| Crystal | Symmetry | Theory | Calculated energy band gap [eV] | lab value |
|---|---|---|---|---|
| Cd2 Cl5 Rb1 | #63 | r2SCAN+rVV10 | 3.45 | - |
| Gd1 K1 O3 Pd1 | #12 | HSE06 hybrid DFT | 2.43 | - |
| B1 La3 N2 O3 | #62 | HSE06 hybrid DFT | 2.15 | - |
| Bi3 S6 Sb1 | #26 | HSE06 with spin-orbit coupling | 1.40 | - |
| Cl1 Mn16 O31 | #42 | r2SCAN+U | 0.00 | - |
| Ba4 Cu6 Ni1 O15 Y2 | #65 | r2SCAN meta-GGA | 0.00 | - |
| Sc5 Si1 Te5 | #12 | r2SCAN meta-GGA | 0.00 | - |
| EuGe2-type CaSi2 | - | rev-vdW-DF2 | 0.00 | CaSi2 (Cc type, tetragonal): band gap 0 eV (a metal, no gap) |